First-principles data

| Compound | Space group | Functional | Average distance from the Nb site to its 7 nearest neighbors [Å] |
|---|---|---|---|
| monoclinic Zr3Nb5Si8 | Pm | r2SCAN | 2.679 |